First-principles data

According to r²SCAN+rVV10, triclinic Tb<sub>6</sub>IrBr<sub>10</sub> [P-1, #2] has a Tb 5d electron count per atom (filled states) of 1.9, a centre of gravity of the occupied Tb 5d states with respect to the top of the valence band of -3.41 eV, an Ir 5d electron count per atom (filled states) of 7.8, a centre of gravity of the occupied Ir 5d states with respect to the top of the valence band of -3.15 eV, a Br 4p electron count per atom (filled states) of 5.4 and a centre of gravity of the occupied Br 4p states with respect to the top of the valence band of -5.18 eV.